DFT results

(-111)-oriented monoclinic HfO2 with a bare surface, band of the rock of CH3 bonded to N (the highest in wavenumber of 3 such; 2 modes per cell) at the reacting site after the step SiMe2(NMe2)2 → SiMe2(NMe2)* + NMe2*, in-plane cell area of 1.3 nm²
functional: rev-vdW-DF2
remark: such values missed their lab check in r2SCAN+rVV10; the product may have lower forms
harmonic wavenumber (intensity-weighted mean): 1218 cm-1

β-Si3N4(10-10) with 4.5 NH2/nm² and 4.5 NH/nm², band of the C-H stretch of CH3 bonded to N (the lower in wavenumber of 2 such; 3 modes per cell) at the reacting site after the step N-H* + Hf(NMe2)4 → N-Hf(NMe2)3* + HNMe2, in-plane cell area of 1.3 nm²
functional: r2SCAN+rVV10
remark: such values missed their lab check in r2SCAN+rVV10; the product may have lower forms
harmonic wavenumber (intensity-weighted mean): 2890 cm-1
anharmonic wavenumber (Morse estimate): 2753 cm-1
harmonic wavenumber with D in place of H: 2086 cm-1

low-cristobalite SiO2(101) (single-silanol coverage: 4.9 nm⁻²), band of the rock of CH3 bonded to Si (mixed with the antisymmetric Si-C stretch of CH3 bonded to Si; the 2nd highest in wavenumber of 3 such; 2 modes per cell) at the reacting site before the step O-SiMe3* + WF6 → O-WF5* + SiMe3F (earlier: SiMe3(NMe2) binds at O-H and loses NMe2 as HNMe2), in-plane cell area of 1.6 nm²
functional: rev-vdW-DF2
remark: such values missed their lab check in r2SCAN+rVV10
harmonic wavenumber (intensity-weighted mean): 748 cm-1

Si(001)-(2×1) slab with the remaining surface sites passivated by hydrogen, band of the symmetric Ge-H stretch of GeH3 bonded to Ge (one mode per cell) at the reacting site after the step Ge2H6(g) → Ge2H5* + H* (at the two atoms of one dimer (bare Si and bare Ge)), in-plane cell area of 2.4 nm²
functional: rev-vdW-DF2
remark: the product may have lower forms
harmonic wavenumber: 2040 cm-1

2H-WS2 (P63/mmc), C on S's site next to a vacancy of S, 2H polytype, at the measured lattice, charge -1, Cs but nearly C3v symmetry, local vibrational mode: the 3rd highest of 3
functional: PBEsol
harmonic wavenumber: 548 cm-1

bare Rh(111) surface, band of the antisymmetric N-H stretch of NH2 bonded to N and Rh (one mode per cell) at the reacting site after the step N2H4 → NHNH2* + H* (N2H4 dissociates at a bond to H), in-plane cell area of 1.0 nm²
functional: r2SCAN+rVV10
remark: such values missed their lab check in r2SCAN+rVV10; the product may have lower forms
harmonic wavenumber: 3460 cm-1
anharmonic wavenumber (Morse estimate): 3289 cm-1
harmonic wavenumber with D in place of H: 2559 cm-1

bare Ru(0001) surface, band of the antisymmetric deformation of CH3 bonded to three Ru (2 modes per cell) at the reacting site after the step SiMe3* → SiMe2* + Me* (earlier: SiMe3(NMe2) dissociates at its bond to NMe2), in-plane cell area of 1.0 nm²
functional: PBEsol
remark: such values missed their lab check in r2SCAN+rVV10; the product may have lower forms
harmonic wavenumber (intensity-weighted mean): 1221 cm-1

4H-silicon carbide (P6_3mc), Mg dopant on a Si site neighboring an As dopant on a Si site, 4H polytype, charge -1, C1 symmetry, local vibrational mode: the highest of 5, mostly of atoms other than the defect's Mg
functional: RPBE at r2SCAN's lattice
remark: the structure may be metastable in r2SCAN; may lie within the host's longitudinal optical band
harmonic wavenumber: 960 cm-1

hydroxylated α-Al2O3(0001), with 15.3 bridging OH per nm², band of the C-C stretch of CH bonded to two C (mixed with the antisymmetric deformation of CH3 bonded to C; bend of CH bonded to two C; the lower in wavenumber of 2 such; one mode per cell) at the reacting site after the step O-H* + Hf(MeCp)2Me(OMe) → O-Hf(MeCp)2(OMe)* + CH4, 1.4 nm² cell
functional: r2SCAN+rVV10
remark: such values missed their lab check in r2SCAN+rVV10; the product may have lower forms
harmonic wavenumber: 1453 cm-1

a-InGaZnO4 with 6.9 surface OH sites per nm², band of the O-H stretch of weakly hydrogen-bonded OH bonded to Ga (one mode per cell) at the reacting site before the step O-H* + O-ZnEt* → (O)2Zn* + C2H6 (earlier: ZnEt2 binds at O-H and loses Et as C2H6), in-plane cell area of 1.2 nm²
functional: rev-vdW-DF2
remark: such values missed their lab check in r2SCAN+rVV10; one small patch, and a learned potential made the glass
harmonic wavenumber: 3663 cm-1

AlN(10-10), with one OH on each top Al and one H on each top N, gain peak (mostly the antisymmetric N-C stretch of CH3 bonded to N) in the infrared difference spectrum (after less before, reacting groups only, field normal to the surface, 20 cm-1 line width) of the step O-H* + Hf(NMe2)4 → O-Hf(NMe2)3* + HNMe2, 0.9 nm² cell
functional: r2SCAN+rVV10
remark: noisy force constants; the product may have lower forms
harmonic wavenumber: 1172 cm-1

bare Mo(110), band of the in-plane vibration of H bonded to three Mo (mixed with the up-and-down vibration of H bonded to three Mo; the 3rd highest in wavenumber of 3 such; one mode per cell) at the reacting site after the step SiH2* → SiH* + H* (earlier: SiH4 dissociates at its bond to H, then the fragment gives H to the face), 1.1 nm² cell
functional: rev-vdW-DF2
remark: such values missed their lab check in r2SCAN+rVV10; the product may have lower forms
harmonic wavenumber: 780 cm-1